Zr3RhN, (110) film, slab thickness of about 9 Å, indexed in the ordered cell, Zr atoms nearest the surface replaced with Sn by HSE06 (remark: doubtful: this k-mesh is coarse for a metal) → work function Φ 4.25 eV
Mg5RhAg in P4/mmm, Au substituting for Ag, 1 in 4 by v2-sregTM → DOS within ~0.4 eV of E_F 0.410 states/eV per atom
Y4NbN5 in I4 by PBEsol (remark: without LO-TO splitting) → highest-frequency Γ mode without LO–TO splitting 511 cm^-1
NbVCu2Ge4 in P4mm, tetragonal by vdW-DF3-opt1 → DOS within ~0.4 eV of E_F 0.330 states/eV per atom
MgZrO3 in Pnma by MACE-MPA-0 (machine-learned potential) → enthalpy of formation -3.13 eV per atom
IrNiO4, (001) film, roughly 10 angstroms thick, using the ordered phase's crystallographic axes by LDA → DOS within ~0.2 eV of E_F 0.728 states/eV per atom, highest spin magnetic moment among all atomic sites 0.001 Bohr magnetons
IrRhPd in P-3m1, (0001) surface, 13.3 Å film by HSE06 → work function Φ 5.09 eV
In2BiS4 in Imma by HSE06 (remark: doubtful: it includes the strain energy of another functional's geometry) → enthalpy of formation -0.43 eV per atom